Computed values

Compound  System  Method  Remark  Mo 3d5/2 core-level binding energy relative to E$_{F}$ (calibrated against one experimental peak) [eV]  ΔBE(Mo 3d5/2) vs. the substrate peak [eV]  Initial-state contribution to the Mo 3d5/2 core-level shift relative to the substrate peak [eV]  Final-state term of ΔE$_{B}$(Mo 3d5/2) relative to the substrate peak [eV]
adsorbate-free Mo(110)  surface Mo atom (bonded to 10 Mo, and to N of the adsorbate; 0.1 Å above the adsorbate-free surface's top heavy atom; one of 2 alike) beside the adsorbed product of the step N2H4 → NHNH2* + H* (N2H4 dissociates at a bond to H), adsorbed at an areal density of 0.89/nm²  r²SCAN ΔSCF on r²SCAN+rVV10 geometries  the product may have lower forms  227.77  -0.12  -0.03  -0.09